First-principles data

- GaN(0001) slab with a mixed top termination of 75% Ga–OH and 25% Ga–H2O, Zn atom (in C2H5Zn; bonded to C, and to 3 O of the surface) of the adsorbed product of the step O-H* + ZnEt2 → O-ZnEt* + C2H6, adsorption density 0.95 nm⁻²: r²SCAN on r²SCAN+rVV10 geometries (remark: the slab has an unscreened polarization field; the surface is metastable, as it has a lower form; the product may have lower forms) Zn Bader charge (ground state) 1.09 e, Bader charge on Zn in the core-hole state, including the charge of the hole 1.67 e, adsorbate Bader electron gain in the core-hole state (overstates charge transfer) 0.21
- Ni(tmeda)Cl2(ads) + AlH(CH3)2(ads) → Ni(tmeda)Cl(ads) + AlH(CH3)2Cl(ads) on Ni2Al3(10-11) with Al termination, tmeda: tetramethylethylenediamine: rev-vdW-DF2 (remark: a lower path, on which other bonds change too, may exist; a much lower path may exist) TS Ni···Cl distance (bond cleavage) 3.38 angstrom, Cl-Al bond length in the transition state (forming bond) 3.72 angstrom, imaginary frequency of the transition state (magnitude, rigid slab) 33 cm-1, total net Bader charge of the adsorbed species in the TS geometry -3.17 e, ZPE(TS) − ZPE(reactant state) -0.02 eV
- monoclinic hafnium(IV) oxide, O-site vacancy adjacent to a H interstitial defect, O site type: 4 × Hf at mean 2.20 Å, spin polarization 1 μB at q = 0 and 0 μB at q = -1, metastable minimum used for q = 0: DD-r²SCAN (remark: one charge is never the lowest (negative U); one vibration describes it poorly; such values missed their lab check) Huang–Rhys factor in charge state 0, starting from the geometry of charge state -1 33, effective mode energy in charge state 0, one-dimensional 0/-1 configuration coordinate 47 meV, Huang–Rhys factor in charge state -1, starting from the geometry of charge state 0 25, effective mode energy in charge state -1, one-dimensional 0/-1 configuration coordinate 42 meV
- corundum (aluminum(III) oxide), Ca dopant on an Al site adjacent to a H interstitial defect, lowest formation energy configuration for each q: DFT (r2SCAN) (remark: the supercell may bias an open shell's anisotropy; not checked against measurements) gradient of formation energy against tensile biaxial strain, (001) plane, charge +2, p-type limit (E_F at VBM) -234 meV/%, minimum ∂E_form/∂ε over orientations, uniaxial tension along [100] with lateral relaxation, charge state +2, Fermi level at E_v -113 meV/%, formation energy change per unit tensile strain under [100] uniaxial stress, highest value over orientations, q = +2, E_F at the valence band maximum -28 meV/%
- interstitial H in a stack of amorphous ZrO2 between TiN(001) electrodes with 5.2 more O per nm², 2.7 Å inside the electrode from interface 1, 8.6×10¹³ per cm²: DFT (PBEsol) (remark: one site in one model; only its sign was checked against measurements) ΔΦ_B,n (> 0 when the effective work function increases) -0.04 eV
- hydrogen replacing one host atom in the outermost plane of the molybdenum (110) surface, H sitting off-center within the vacancy, E_f of the vacancy included: RPBE on rescaled rev-vdW-DF2 geometries (remark: the same calculation in rev-vdW-DF2 missed its lab check on pure metals; metastable, as the impurity lies lower away from the site) ΔE_sub for H replacing Mo, gas-phase ½ H2 and solid Mo references 0.91 eV, E_segr from a like site at 4.4 Å depth to this site (negative if exothermic) -1.62 eV
- Si(111)-H surface, reaction CH3(g) + H* → CH4(g) (abstraction by a radical) at a surface Si atom, A = 1.15 nm² per surface cell: HSE06-D3(BJ)//r²SCAN+rVV10 with a CCSD(T) cluster correction (remark: r2SCAN+rVV10 missed its lab check on barriers) activation barrier from the adsorbed state 0.16 eV, apparent activation energy (TS relative to the separated reactants) 0.06 eV, reverse activation energy from the adsorbed products 1.40 eV, overall activation energy, largest rise from any state to a later one, with desorption included 0.16 eV
- nitrided 4H-SiC/SiO2 stack with (0001) and (000-1) interfaces, C atom (bonded to 2 H at 1.08 to 1.10 Å and 2 Si at 1.94 to 1.98 Å; bonded to the added H; 0.7 Å into the amorphous SiO2 from the interface at the Si face (0001) of 4H-SiC) at interstitial H (charge 0; spin moment 1 μB; 1.1 Å into the amorphous SiO2 from the interface at the Si face (0001) of 4H-SiC) in a stack: r²SCAN ΔSCF on HSE06 geometries (remark: atoms' shifts narrowly missed their lab check; one small model of the interface; the mean of any spin-split line; includes this model's interface dipole) C 1s core-level shift relative to the mean binding energy inside defect-free 4H-SiC 0.16 eV
- gaseous OsF5, name: osmium pentafluoride: binary-encounter-Bethe (BEB) theory on G0W0 levels//ωB97X-D3(BJ) (remark: not checked against measurements) electron collisional ionisation rate coefficient in a Maxwellian plasma with kT_e = 2 eV 3.8e-17 m³/s, electron collisional ionisation rate coefficient in a Maxwellian plasma with kT_e = 3 eV 5.5e-16 m³/s, electron collisional ionisation rate coefficient in a Maxwellian plasma with kT_e = 5 eV 5.9e-15 m³/s, electron collisional ionisation rate coefficient in a Maxwellian plasma with kT_e = 10 eV 4.5e-14 m³/s
- amorphous oxide of Ga and Zn in the atomic ratio 5:1, O atom (bonded to 3 Ga at 1.85 to 2.05 Å), sample 7, generated by quenching, no defect introduced: LAK on r²SCAN geometries (remark: such values missed their lab check; a learned potential made the glass) C_Q(¹⁷O) 5.59 MHz
- carbon substituting for oxygen together with added hydrogen near the amorphous HfO2/amorphous InGa3Zn2O8 interface, at a depth of 1.9 Å in amorphous InGa3Zn2O8 from interface 1: DFT (r2SCAN) (remark: one site in one model; a metastable level in HSE06; the glass itself may hold the carrier; the same calculation in HSE06 missed its lab check) thermodynamic transition level ε(0/-1) relative to the valence band maximum of amorphous InGa3Zn2O8 1.55 eV
- amorphous In-Ga-Zn oxide (In:Ga:Zn = 1:2:1), O atom (bonded to 1 In, 1 Ga and 1 Zn; 2.78 Å from the defect) at interstitial H (charge -1; as H on metal; nearest metals Ga at 1.6 Å, Zn at 2.6 Å, Ga at 2.8 Å, Zn at 2.9 Å and In at 3.0 Å): DFT (r2SCAN) (remark: not checked against measurements; a learned potential made the glass; usually not the lowest form at this charge; includes a lasting rearrangement of the glass; without the cell's charged background, about 0.2 eV higher per unit of positive charge; with the core hole its sign may differ) initial-state O 1s core-level binding energy shift relative to the O average in the defect-free film -0.14 eV, defect-induced initial-state shift in the O 1s binding energy of the same atom -0.15 eV